Computed values

rhombohedral Sn₂ZnAu (space group R3m, no. 160) by r²SCAN => unscreened free-electron (Drude) plasma energy 8.08 eV, lowest plasmon excitation energy 12.10 eV, negative of the ratio of the real to the imaginary part of the permittivity at 633 nm 0.71, solar-weighted absorptance of an optically thick sample 22 %, luminous transmittance T$_{lum}$ for a 10 nm thin film 15 %, spectral width of the hyperbolic regime 0.00 eV
FePt3 (space group I4/mmm) by r²SCAN => average net Bader charge per Fe atom 1.00 e, average net Bader charge per Pt atom -0.33 e